Computed values

HSE06-D3(BJ)//r2SCAN+rVV10 gives a neutral Zn atom on Ga's site in H-covered GaN(0001)-2×2 with N adatoms (1.05 nm² cell) (remark: r2SCAN+rVV10 missed its lab check; the polar slab has an unscreened field) a segregation energy from the fifth atomic layer to the top atomic layer (a covered site) (negative if favourable) of -0.17 eV and a segregation energy E_seg in the third atomic layer relative to the fifth (negative if favourable) of -0.44 eV. HSE06-D3(BJ)//r2SCAN+rVV10 gives a neutral Si atom on Ga's site in H-covered (0001) surface of GaN (three-quarters of the surface atoms H-terminated, A = 1.05 nm² per cell) (remark: r2SCAN+rVV10 missed its lab check; the polar slab has an unscreened field; the reference has a trapped carrier, so it depends on that one's depth) a segregation energy from the fifth atomic layer to the top atomic layer (a covered site) (negative if favourable) of -0.62 eV, a segregation energy from the fifth atomic layer to the top atomic layer (a threefold site) (negative if favourable) of -0.22 eV and a segregation energy E_seg in the third atomic layer relative to the fifth (negative if favourable) of -0.56 eV. HSE06-D3(BJ)//r2SCAN+rVV10 predicts that a neutral In atom on Al's site in H-covered AlN(0001) (H on three top atoms in four, 1.00 nm² cell) (remark: r2SCAN+rVV10 missed its lab check; includes a rearrangement of the surface) has a segregation energy from the fifth atomic layer to the top atomic layer (a covered site) (negative if favourable) of -1.23 eV, a segregation energy from the fifth atomic layer to the top atomic layer (a threefold site) (negative if favourable) of -0.62 eV and a segregation energy from the fifth atomic layer to the third atomic layer (negative if favourable) of 0.06 eV.